Computed values

DFT-HSE06 predicts that GeO₂ (germanium dioxide) (I4₁/amd) has a computed band gap of 4.44 eV. Experiment gives GeO2 (rutile, P42/mnm) a band gap of 4.68 eV. GW (G0W0@HSE06) gives In₂PSb (Cm) a computed band gap of 0.58 eV. PBEsol+DMFT gives rhombohedral LaFeO3 (R-3c) (-3% uniaxial strain along [0001], other dimensions held) a computed band gap of 2.62 eV. DFT-HSE06 predicts that K₄OI₂ (I4/mmm) has a computed band gap of 2.54 eV. DFT-r2SCAN gives CsRbSb₂F₈ (C2) a computed band gap of 4.85 eV. DFT-HSE06 gives fergusonite LuNbO4 (C2/c) (+1.6% uniaxial strain along [100]) a computed band gap of 5.32 eV. DFT-r2SCAN gives La₂Fe₂Al₂C (C2/m) ((001) in-plane biaxial strain of -0.8%) a computed band gap of 0.00 eV. M08-HX gives Pb₃Hf₂SnO₉ (P3m1) (lattice fixed to that of Pb₃Hf₂TiO₉) a computed band gap of 6.91 eV. HSE06+D3 predicts that Sc4Se3Te3 (Cm) has a computed band gap of 1.04 eV. DFT-HSE06 predicts that LiTaOsSn (F-43m) has a computed band gap of 1.23 eV. TASK predicts that Hf2ZrS2Se4 (C2/m) (-2% biaxial strain in the (001) plane) has a computed band gap of 1.12 eV. WC gives CdZn₄SSe₄ (I4̄m2) a computed band gap of 1.19 eV. DFT-PBEsol predicts that SnPb2CGe2 (I-4m2) has a computed band gap of 0.00 eV. vdW-DF2 predicts that AcAg₂BS₄ (I222) has a computed band gap of 0.56 eV. vdW-DF3-opt2 gives Mg₃AgZn₂ (P4/mmm) a computed band gap of 0.00 eV. DFT-HSE06 gives Sr3Bi2 (P-3m1) a computed band gap of 0.69 eV.